DFT results

crystal & space group & theory & remark & theoretical onset above band gap [eV] & onset of direct absorption at 10 per μm [eV] & direct absorption at 589 nm [per μm] & efficiency of an ideal solar cell 0.5 μm thick by direct absorption [%] \\
\hline
hexagonal Cs$_3$TeSe & #174 & r2SCAN+rVV10 shifted to the HSE06 gap & - & 1.46 & 3.83 & 0.00 & 6.3 \\
monoclinic actinium technetium oxide (Ac$_3$Tc$_2$O$_{10}$) & #12 & r2SCAN shifted to the HSE06 gap & - & 0.06 & 1.18 & 1.6 & 27.7 \\
Tl2CaThSe4 & P2/m & r2SCAN+rVV10 shifted to the HSE06 gap & - & 1.01 & 3.38 & 0.036 & 5.0 \\
Mn2O(PO4)2 & Pnma & r2SCAN+U shifted to the HSE06 gap & - & 0.16 & 3.15 & 0.22 & 16.7 \\
NiCr(PO4)2 & P1 & r2SCAN+U shifted to the HSE06 gap & - & 0.03 & 1.17 & 16 & 30.0 \\
triclinic strontium vanadium oxide (SrV$_{13}$O$_{18}$) & #1 & r2SCAN+U shifted to the HSE06 gap & - & 0.15 & 1.81 & 44 & 26.7 \\
monoclinic Rb$_2$TlGe$_2$Cl$_7$ & #12 & r2SCAN+rVV10 shifted to the HSE06 gap & - & 0.02 & 3.00 & 0.00 & 17.2 \\
tetragonal indium protactinium vanadium oxide (InPaV$_2$O$_8$) & #82 & r2SCAN shifted to the HSE06 gap & - & 0.22 & 2.56 & 0.00 & 14.1 \\
CoTcO4Br & P-1 & r2SCAN+U+rVV10 shifted to the HSE06 gap & - & 0.03 & 2.39 & 0.00 & 18.2 \\
tetragonal cesium lead chloride (Cs$_2$PbCl$_4$) & #139 & r2SCAN shifted to the HSE06 gap + spin-orbit coupling & - & 0.00 & 3.80 & 0.00 & 15.0 \\
orthorhombic Cs$_2$Cd$_3$SiAs$_4$ & #21 & r2SCAN+rVV10 shifted to the HSE06 gap & - & 0.57 & 2.23 & 2.2 & 22.3 \\
hexagonal rubidium potassium silver phosphide (Rb$_2$K$_3$AgP$_2$) & #194 & r2SCAN+rVV10 shifted to the HSE06 gap & - & 0.76 & 2.13 & 8.6 & 16.5 \\
rhombohedral Rb$_3$NbTe$_3$Se & #160 & r2SCAN+rVV10 shifted to the HSE06 gap & - & 0.03 & 2.28 & 3.7 & 24.7 \\
rhombohedral lithium bismuth phosphide (Li$_6$BiP) & #166 & r2SCAN shifted to the HSE06 gap & - & 1.45 & 2.98 & 0.16 & 5.6 \\
monoclinic calcium gold phosphide (Ca$_2$AuP) & #11 & r2SCAN shifted to the HSE06 gap & - & 0.50 & 1.82 & 28 & 18.1 \\
Cs2LiRuCl6 & P-3m1 & r2SCAN+rVV10 shifted to the HSE06 gap & - & 0.12 & 4.23 & 0.00 & 8.6 \\
tetragonal magnesium titanium vanadium oxide (Mg$_{14}$TiVO$_{16}$) & #123 & r2SCAN+U shifted to the HSE06 gap & - & 1.61 & 4.81 & 0.0077 & 1.2 \\
monoclinic potassium promethium thulium telluride (K$_3$Pm$_2$TmTe$_6$) & #12 & r2SCAN+rVV10 shifted to the HSE06 gap & 4f levels left out & 0.88 & 2.86 & 0.00 & 5.0 \\
monoclinic LiTl$_3$Te$_2$S$_6$ & #12 & r2SCAN shifted to the HSE06 gap & - & 0.32 & 1.44 & 36 & 16.4 \\
trigonal RbAgRuF₆ & P312, No. 149 & r2SCAN shifted to the HSE06 gap & - & 0.00 & 3.59 & 0.00 & 6.4 \\
rhombohedral magnesium chromium hafnium sulfide (MgCr$_2$HfS$_6$) & #146 & r2SCAN shifted to the HSE06 gap & - & 0.36 & 2.09 & 11 & 20.1 \\
monoclinic rubidium manganese gold chloride (RbMnAuCl$_6$) & #5 & r2SCAN+U+rVV10 shifted to the HSE06 gap & - & 0.05 & 2.85 & 3.1 & 19.1 \\
monoclinic potassium lithium molybdenum chloride (KLiMoCl$_6$) & #9 & r2SCAN+U+rVV10 shifted to the HSE06 gap & - & 0.09 & 3.09 & 0.00 & 18.8 \\
KAg3Cl4 & I-42m & r2SCAN+rVV10 shifted to the HSE06 gap & - & 1.06 & 4.58 & 0.00 & 1.5 \\